| compound | symmetry | method | remark | result |
|---|---|---|---|---|
| BaSr3In4 | P4/mmm | r2SCAN meta-GGA | - | ε_2 at 0.5 eV excluding the intraband (Drude) term 48; ε_2 at 0.75 eV excluding the intraband (Drude) term 32; ε_2 at 1 eV excluding the intraband (Drude) term 19; ε_2 at 1.25 eV excluding the intraband (Drude) term 20; ε_2 at 1.5 eV excluding the intraband (Drude) term 17; ε_2 at 2 eV excluding the intraband (Drude) term 12 |
| triclinic C18H18N8NiO2 | P-1 | r2SCAN+rVV10 shifted to the HSE06 gap | - | n(589 nm) at 29° from c 1.70; real part of the refractive index at 589 nm with the electric field 20° off the b axis 1.73; n(589 nm) at 44° from the a axis 1.83 |
| cubic Fe4ZrSc | F-43m | r2SCAN meta-GGA | - | shortest Fe–Fe bond length 2.49 Å; first-neighbor distance r(Sc–Fe) 2.93 Å; first-neighbor distance r(Zr–Fe) 2.93 Å |
| Zr2Ni | C2/m | r2SCAN meta-GGA | - | real permittivity ε′ at 633 nm -2.6; absorptive part ε_2 of the complex permittivity for 633 nm light 26 |
| trigonal IrTeSe | P3m1 | r2SCAN+rVV10 | - | reflectance trough wavelength 600 nm; reflectivity at the bottom of the spectral dip 34 % |
| cubic platinum(II,IV) oxide (Pt3O4) | Pm-3n | r2SCAN meta-GGA | - | V_zz(O) -16.4 ×10²¹ V/m²; O-site field-gradient asymmetry parameter 0.00; magnitude of C_Q(O) 10.1 MHz; highest nuclear quadrupole resonance frequency of oxygen 3.04 MHz |
| tetragonal GaNi3La2Ge4 | P-4m2 | r2SCAN meta-GGA | - | spectral reflectance R(λ) at 450 nm 45 %; spectral reflectance R(λ) at 550 nm 47 %; spectral reflectance R(λ) at 633 nm 49 %; spectral reflectance R(λ) at 650 nm 49 % |
| Ti2AuC | Cmcm | r2SCAN meta-GGA | - | computed bandgap 0.0 eV |
| monoclinic CrCuRbF6 | C2 | r2SCAN+U | - | V_zz(Cu) 28.2 ×10²¹ V/m²; Cu-site field-gradient asymmetry parameter 0.19; magnitude of C_Q(Cu) 150 MHz; highest nuclear quadrupole resonance frequency of copper 75.5 MHz; V_zz(Cr) 3.40 ×10²¹ V/m²; Cr-site field-gradient asymmetry parameter 0.26 |
| tetragonal silver(I,III) oxide (AgO) | P4_2/mmc | r2SCAN meta-GGA | - | perceptual lightness L* 53; colour parameter a* -9; b* (CIELAB color) -19; CIELAB chroma C* 21 |
| CuFeCm2O6 | P21/c | r2SCAN+U | - | volume 12 Å3/atom |
| trigonal holmium oxysulfide (Ho2O2S) | P-3m1 | HSE06 hybrid DFT | 4f levels left out | computed bandgap 4.1 eV |
| orthorhombic RuNbGe | Pnma | r2SCAN meta-GGA | - | Nb 4d partial density of states at the Fermi level per eV per Nb atom 1.03; Ru 4d partial density of states at the Fermi level per eV per Ru atom 0.94; Ge 4s partial density of states at the Fermi level per eV per Ge atom 0.014; Ge 4p partial density of states at the Fermi level per eV per Ge atom 0.12 |
| orthorhombic PtIrZr2 | Amm2 | r2SCAN meta-GGA | - | modulus of elasticity in shear 46.4 GPa; E 128 GPa; Poisson's ratio 0.38; density ρ 12.6 g/cm3; bulk modulus 173 GPa; universal anisotropic index 1.9 |
| trigonal CsLuSe2O8 | P-3 | r2SCAN meta-GGA | - | convex hull distance ΔE_hull 0.0 meV atom⁻¹; atomization energy per atom 4.42 eV per atom; density ρ 4.40 g/cm3 |
| orthorhombic WScB4 | Immm | r2SCAN meta-GGA | - | spectral reflectance R(λ) at 450 nm 51 %; spectral reflectance R(λ) at 550 nm 55 %; spectral reflectance R(λ) at 633 nm 49 %; spectral reflectance R(λ) at 650 nm 48 % |
| Ti3TeI4Br3 | P3m1 | r2SCAN+U+rVV10 | - | V_zz(Br) -17.3 ×10²¹ V/m²; Br-site field-gradient asymmetry parameter 0.48; magnitude of C_Q(Br) 129 MHz; highest nuclear quadrupole resonance frequency of bromine 67.1 MHz |
| rhombohedral GaPd3Sc4 | R-3m | r2SCAN meta-GGA | - | ε_2 at 0.5 eV excluding the intraband (Drude) term 117; ε_2 at 0.75 eV excluding the intraband (Drude) term 42; ε_2 at 1 eV excluding the intraband (Drude) term 19; ε_2 at 1.25 eV excluding the intraband (Drude) term 11; ε_2 at 1.5 eV excluding the intraband (Drude) term 8.0; ε_2 at 2 eV excluding the intraband (Drude) term 7.4 |
| hexagonal Pd3Nb | P6_3/mmc | r2SCAN meta-GGA | - | computed bandgap 0.0 eV |
| monoclinic MgCu2SiSeS3 | Cm | r2SCAN meta-GGA | - | V_zz(Cu) 1.47 ×10²¹ V/m²; Cu-site field-gradient asymmetry parameter 0.49; magnitude of C_Q(Cu) 7.82 MHz; highest nuclear quadrupole resonance frequency of copper 4.06 MHz; V_zz(Mg) 1.31 ×10²¹ V/m²; Mg-site field-gradient asymmetry parameter 0.21 |
| tetragonal Rh2NiMg6 | P4_2/mnm | r2SCAN meta-GGA | - | real permittivity ε′ at 633 nm -4.5; absorptive part ε_2 of the complex permittivity for 633 nm light 12 |
| Ca3Cu2In7 | R-3m | r2SCAN meta-GGA | - | ε_2 at 3 eV excluding the intraband (Drude) term 12; ε_2 at 5 eV excluding the intraband (Drude) term 4.1 |
| rhombohedral AlGa12Zn6 | R-3 | r2SCAN meta-GGA | - | average QTAIM charge of Zn 0.04 e; average QTAIM charge of Ga -0.11 e; average QTAIM charge of Al 1.11 e |
| Li2Ca2Si5O13 | P-1 | r2SCAN meta-GGA | - | ratio of bulk to shear moduli (K/G) 1.71; longitudinal sound velocity 7.28 km s⁻¹; transverse sound velocity 4.17 km s⁻¹; average speed of sound 4.64 km s⁻¹; Debye temperature T_D 600 K; lower limit of lattice thermal conductivity 1.6 W/mK |
| trigonal Mo2ScTlO8 | P-3m1 | r2SCAN meta-GGA | - | number of electrons in occupied 4d states per Mo atom 3.4; centroid of the occupied Mo 4d PDOS (E_VBM = 0) -3.60 eV; number of electrons in occupied 2p states per O atom 4.8; centroid of the occupied O 2p PDOS (E_VBM = 0) -1.89 eV |
| orthorhombic Ga10NiPr3 | Pmmm | r2SCAN meta-GGA | - | bulk elastic modulus 84 GPa |
| trigonal GaCo3Mn2 | P-3m1 | r2SCAN meta-GGA | metallic, and in good metals electrons carry most of the heat | ratio of bulk to shear moduli (K/G) 1.65; longitudinal sound velocity 6.13 km s⁻¹; transverse sound velocity 3.55 km s⁻¹; average speed of sound 3.94 km s⁻¹; Debye temperature T_D 518 K; lower limit of lattice thermal conductivity 1.4 W/mK |
| hexagonal Sc4AuN3 | P6_3/mmc | r2SCAN meta-GGA | - | width of the energy range where the principal components of Re ε differ in sign 0.00 eV; average imaginary part of the interband relative permittivity (800–2500 nm) 21 |
| orthorhombic Sc3O2F5 | Pnma | r2SCAN meta-GGA | - | convex hull distance ΔE_hull 3 meV atom⁻¹; atomization energy per atom 6.36 eV per atom; density ρ 4.06 g/cm3 |
| rhombohedral In3Se | R-3m | r2SCAN+rVV10 | - | perceptual lightness L* 85; colour parameter a* -1; b* (CIELAB color) -1; CIELAB chroma C* 2 |
| orthorhombic PaRhTlS3 | Cmcm | r2SCAN meta-GGA | - | E_form -1.2 eV per atom |
| orthorhombic ZrAuBa2Te5 | Cmc2_1 | r2SCAN+rVV10 | - | average Bader volume per Ba atom 27.5 Å^3; average Bader volume per Au atom 26.4 Å^3; average Bader volume per Zr atom 15.5 Å^3; average Bader volume per Te atom 40.1 Å^3 |